Simulation summary

Calculations on a Ti atom (bonded to 1 H at 1.96 Å, 1 O at 2.04 Å, 1 C at 2.12 Å and 3 Al at 2.73 to 3.21 Å; bonded to the added H; in the electrode's outer plane) at interstitial H (0.9 Å outside the electrode's outer plane) in a stack of amorphous HfO2 between Ti3AlC(001) electrodes with r2SCAN ΔSCF (remark: atoms' shifts narrowly missed their lab check; one small model of the interface; the stack's own moments are left out) yield a Ti 2p CLS vs. the same atom with the defect absent of -0.05 eV.
Calculations on a random distribution of Cl on the Al sublattice of titanium trialuminide (Al3Ti) (I4/mmm) (D022 structure, 6.2 per 100 lattice sites, or 8% of the Al sites) with r2SCAN on PBEsol geometries yield a Fermi-level DOS per atom of 0.40 states/(eV atom).
With harmonic transition-state theory on rev-vdW-DF2, we obtain for the reaction SiBrI* → SiBr* + I* on Si-terminated ZrSi2(021) (axes c < a < b) (remark: this method missed its lab check on barriers) a lg(k_fwd/s⁻¹) at 200 °C of 11.4, a lg(k_fwd/s⁻¹) at 300 °C of 11.6, a lg(k_fwd/s⁻¹) at 400 °C of 11.7 and a log10 k_b (s⁻¹ per site, unit coverages) at 300 °C of 2.5.
Calculations on the reaction SnH3* + H* → SnH2* + H2(g) (elimination from an adsorbed fragment; the group's H leaves with the other site's H) at the two atoms of one dimer (Ge-SnH3 and Ge-H) on otherwise hydrogen-covered, 2×1-reconstructed (001) surface of silicon (2.36 nm² cell) with HSE06-D3(BJ)//r2SCAN+rVV10 with a ωB97M-V cluster correction (remark: not checked against measurements; the path ends above the lowest product, and the step's own rise may be far lower; the path's product lies well above the lowest) yield an overall activation energy (maximum energy increase from any state to any later state, including desorption) of 1.90 eV.
With HSE06 on r2SCAN+rVV10 geometries, we obtain for R3m γ-InSe with 3.12% Cl_Se (Cl concentration 5.3×10²⁰ cm⁻³) (bulk layered crystal, periodic array of neutral dopants, site beside 3 In (in its layer's upper half, along z), at the undoped r2SCAN+rVV10 lattice, no spin-orbit coupling) (remark: this method missed its lab check) a Burstein–Moss shift of the undoped host at the same electron concentration in the rigid-band approximation of 0.915 eV, an optical mass m_opt of the unperturbed host bands filled to the same electron concentration of 0.330 m0 and an unscreened free-carrier plasma energy from rigid filling of the undoped host's conduction bands to the same electron concentration of 1.49 eV.
Calculations on the etch step *AlF2 + *O + HF(g) + H2O(g) → *AlF2-F + *O-H + H2O(g) (HF splitting its H-F bond over AlF2 and O, with H2O as the proton's relay) on fluorinated α-Al2O3(0001) with surface densities of 5.1 nm⁻² terminal F and 5.1 nm⁻² bridging F (1.37 nm² cell) with RPBE//r2SCAN+rVV10 (remark: not checked against measurements; a better way to the gas may need less; other bonds change too; the product isn't quite the equation's) yield a desorption energy of the gas-phase product of 0.55 eV.
Calculations on an O atom (bonded to 3 Ga; 2.72 Å from the defect) at an O vacancy holding one H (charge +1; as H on metal; the missing O was bonded to 3 Ga; nearest metals Ga at 1.8 Å, Ga at 2.0 Å, Ga at 2.1 Å, Ga at 3.1 Å and Ga at 3.6 Å) in amorphous In-Ga oxide (In:Ga = 1:5) with DFT (r2SCAN) (remark: not checked against measurements; a learned potential made the glass; without the cell's charged background, about 0.2 eV higher per unit of positive charge; with the core hole its sign may differ) yield an O 1s binding energy shift without final-state effects, relative to the O average in the defect-free film of 0.36 eV and an initial-state O 1s core-level binding energy shift relative to the same atom in the defect-free structure of -0.16 eV.
Calculations on Zn_Hf near the a-HfO2/a-InGa3Zn2O8 interface (5.6 Å into the amorphous HfO2 from interface 2, at a site bonded to 7 O, Fermi level at the VBM of amorphous InGa3Zn2O8, against hcp Zn and hcp Hf) with HISS (remark: one site in one model; not converged with the cell's size; a hybrid's energy for a metal is a doubtful reference; not checked against measurements) yield an E_f (q = +2) of 6.76 eV and an E_f (q = +1) of 8.66 eV.